Simulation summary

Cu4Mn4PAs3 [Amm2]
functional: DFT-PBEsol
remark: not the ground state
N(E) within ~0.4 eV of E$_{F}$: 0.665 states/eV per atom
spin polarisation in the vicinity of the Fermi level: -12.10 %
highest spin moment of any atom: 2.756 Bohr magnetons